With PET-OMat-S+D3(BJ) (machine-learned potential), we obtain for a neutral selenium-on-silver antisite defect in monoclinic Ag2ThRb2Se4 (C2/m, no. 12) (27-atom host supercell, chemical potentials taken from the elemental phases) a formation energy of 1.0 eV.
With SevenNet-0+D3(BJ) (machine-learned potential), we obtain for CsScHgF6 (P312) a modulus of rigidity (Hill average) of 8.39 GPa, an E_Hill of 22.57 GPa, an elastic constant C11 of 48.00 GPa, an elastic constant C12 of 32.33 GPa, an elastic constant C13 of 14.83 GPa and an elastic constant C33 of 23.38 GPa.
Calculations on monoclinic TiRbSe2 (C2/c, no. 15) with r²SCAN (remark: doubtful) yield a reciprocal of the direction-averaged inverse hole effective mass of 4.022 m0.
With GGA-PBEsol, we obtain for MnFe2Al3 (P4/mmm) a B0 of 175 GPa.
With r²SCAN, we obtain for a substitutional gallium impurity at the indium site in trigonal InVNbC (P-3m1, no. 164) (Ga doping level: 25%) an electronic density of states near the Fermi level (within about 0.4 eV) of 0.539 states/eV per atom.
Calculations on the (001) surface of La2Se3 (P21/m) (8.4 Å film) with OFR2 yield an EA of 2.7 eV.
With HSE, we obtain for Cs2NaScH6 (Fm-3m) a calculated band gap of 4.2 eV.
With M06-SX, we obtain for Cl substituting for F in ScF3 (Pm-3m) (1 in 24) a calculated widest gap in the density of states around EF of 7.572 eV and a calculated electronic gap between occupied and empty levels of 7.572 eV.
Calculations on orthorhombic InZnNO (Pca2_1, no. 29) with r²SCAN yield a median optical transition energy E_med of 5.191 eV.
With r²SCAN, we obtain for a substitutional silicon impurity at the aluminum site in tetragonal AlGa4Rh (I4/mcm, no. 140) (1 in every 4 substituted) a lattice volume change on a per-atom basis of -0.270 %.
With r²SCAN, we obtain for a neutral cobalt self-interstitial in trigonal Al2Co2Ge (P-3m1, no. 164) (30-atom simulation cell) a largest displacement magnitude among host-lattice atoms of 0.131 Å.
Calculations on trigonal NiV6P (P3, no. 143) with r²SCAN+rVV10 yield an electronic density of states near the Fermi level (within about 0.4 eV) of 1.031 states/eV per atom.